Calculated properties

compound	space group	system	functional	result
FeMgO3	R-3	+3% (0001) biaxial strain	GGA-PBE	near-Fermi-level density of states (DOS, window half-width ≈ 0.2 eV) 0.602 states/eV per atom; spin polarization near EF -100 %; maximum atom-resolved spin moment 1.724 Bohr magnetons; E_strained − E_unstrained 18.02 meV/atom; avg. in-plane stress (+ = tension) 9.853 GPa
rhombohedral BaO3Ti	-	-3% (0001) biaxial strain	MACE-MPA-0 (machine-learned potential)	E_strained − E_unstrained 24.69 meV/atom; avg. in-plane stress (+ = tension) -10.55 GPa